First-principles data

DFT-PBEsol gives ZrAg5 (C2/m) a density of states N(E) averaged over approximately E_F ± 0.4 eV of 0.440 states/eV per atom.
DFT (r2SCAN) gives substitutional Ta on the Hf site (site 4 of 4) in Hf7C3 (R-3m) (1 in 28) a substitution energy of 0.32 eV.
DFT-PBEsol predicts that substitutional Ga on the Hg site in Cd2HgS2Se (Cmc21) (1 in 6) has a theoretical widest DOS gap near the Fermi level E_F of 0.382 eV and a theoretical occupied-unoccupied gap of 0.000 eV.
DFT-PBEsol predicts that a (010) slab of CoCu2Al4 (Cm) (6.9 Å film) has a specific surface energy of 1.72 J m⁻².
PBEsol+DMFT gives a (001) slab of In2VO5 (Cmcm) (5.1 Å film) a max. long-lived d moment (PM state) of 0.912 Bohr magnetons and a largest equal-time local magnetic moment of any d shell of 1.548 Bohr magnetons.
SevenNet-l3i5 (machine-learned potential) gives B substituting for Ge (site 1 of 9) in Ge9Si5 (Imm2) (1 in 18) a substitution energy of 0.74 eV.
TPSS predicts that neutral antisite Mo on the Zr sublattice (3-fold site) in ZrMoCN (P3) (36-atom cell) has a density of states N(E) averaged over approximately E_F ± 0.4 eV of 0.400 states/eV per atom.
HSE12 predicts that the (100) surface of In2AlN3 (I-4m2) (5.1 Å film) has a CBM depth below vacuum of 4.14 eV.
DFT (r2SCAN) gives a neutral K vacancy defect in potassium metatantalate (KTaO3) (C2/m) (30-atom cell, from the pure elements) a formation enthalpy of 4.51 eV.
DFT (r2SCAN) predicts that V substituting for Ge in alpha-GeTe (R3m) (1 in 16) has a theoretical widest DOS gap near the Fermi level E_F of 0.614 eV and a theoretical occupied-unoccupied gap of 0.614 eV. In experiments on undoped GeTe (R3m), the optical gap is 0.8 eV (crystalline, approximate absorption edge, probably Burstein-shifted above the true gap).
rVV10 gives a neutral interstitial Cu atom in barium pyroselenite (BaSe2O5) (C2/c) (32-atom cell, from the pure elements) a formation enthalpy of 1.42 eV.
r2SCAN+SOC predicts that a (110) slab of Hf2Pd3Ag (P4mm) (9.7 Å film) (remark: doubtful: it includes the strain energy of another functional's geometry) has a specific surface energy of 1.66 J m⁻².